Computed values

Compound, Space group, Theory, Result
Ca2Ag5Zn4, Immm, DFT-r2SCAN, unscreened free-carrier plasma energy ħω_p 5.37 eV; lowest bare plasma energy over all polarisations 4.22 eV; lowest-energy plasmon 9.20 eV; Q_LSP (−ε′/ε″) at 633 nm 1.3; solar absorptance α_s (opaque) 24 %; VLT (10 nm film) 35 %
SrLaNiRuO6, Pc, r²SCAN+U, second-order elastic constant C11 256 GPa; second-order elastic constant C12 121 GPa; second-order elastic constant C13 130 GPa; second-order elastic constant C22 225 GPa; second-order elastic constant C23 103 GPa; second-order elastic constant C33 265 GPa
SrS3O10, P21/c, r²SCAN shifted to the HSE06 gap, RI (long-wavelength limit) 1.55; ion-clamped dielectric constant 2.40; index of refraction at 589 nm 1.56; long-wavelength birefringence 0.006; 589 nm birefringence 0.007; Abbe number V_d 74
rhombohedral Cs2CaP2O6, R-3m, DFT-HSE06, calculated smallest direct gap 7.22 eV; calculated SOC-corrected band gap 6.61 eV
Y2CuGe4, Amm2, DFT-r2SCAN, Im ε_inter at ħω = 3 eV 15; Im ε_inter at ħω = 5 eV 9.9
monoclinic Pd3Pt2Au4, C2/m, DFT-r2SCAN, real part ε_1 of the complex permittivity for 633 nm light -11; imaginary part of the dielectric function at 633 nm 18
monoclinic Cs3CuCd2Cl9, C2/m, r²SCAN+U+rVV10, ⟨q_Bader⟩(Cs) 0.87 e; ⟨q_Bader⟩(Cu) 1.05 e; ⟨q_Bader⟩(Cd) 1.23 e; ⟨q_Bader⟩(Cl) -0.68 e
NiAl2Cl8, C2/c, r²SCAN+U+rVV10, bandgap pressure coefficient α_P -35.6 meV/GPa; calculated band-gap deformation potential dE_g/d ln V 0.41 eV; calculated hydrostatic deformation potential of the lowest direct gap (dE/d ln V) 0.14 eV; slope of ln(magnetic moment) vs. ln(volume) 0.00; bulk modulus B 11.4 GPa
YMg14Si, Amm2, DFT-r2SCAN, unscreened free-carrier plasma energy ħω_p 4.12 eV; lowest bare plasma energy over all polarisations 3.53 eV; lowest-energy plasmon 11.64 eV; Q_LSP (−ε′/ε″) at 633 nm 1.4; solar absorptance α_s (opaque) 18 %; VLT (10 nm film) 21 %
monoclinic CaFe2Br8, C2/m, r²SCAN+U+rVV10 shifted to the HSE06 gap, absorption threshold for vertical transitions at α = 1 μm⁻¹ 3.00 eV; calculated absorption threshold measured from the band-gap energy 0.08 eV; absorption threshold for vertical transitions at α = 10 μm⁻¹ 3.13 eV; absorption coefficient at 589 nm from direct transitions 0.00 per μm; ideal solar conversion efficiency of a 0.5 micron thick PV cell without phonon-assisted absorption 4.6 %
CaPd2Sn, P63/mmc, DFT-r2SCAN, magnitude of e²qQ/h at the Pd site 55.5 MHz; max. NQR freq. (Pd) 16.7 MHz; principal component of the electric field gradient at the tin site 19.5 ×10²¹ V/m²; EFG asymmetry (Sn) 0.00
tetragonal HfRh5Al4, P4/mmm, DFT-r2SCAN, Im ε_inter at ħω = 0.5 eV 36; Im ε_inter at ħω = 0.75 eV 24; Im ε_inter at ħω = 1 eV 24; Im ε_inter at ħω = 1.25 eV 31; Im ε_inter at ħω = 1.5 eV 26; Im ε_inter at ħω = 2 eV 16